Simulation summary

RbAlF4 (rubidium tetrafluoroaluminate) in P4/mbm, tetragonal was studied in r2SCAN+rVV10, where its calculated band gap equals 8.22 eV.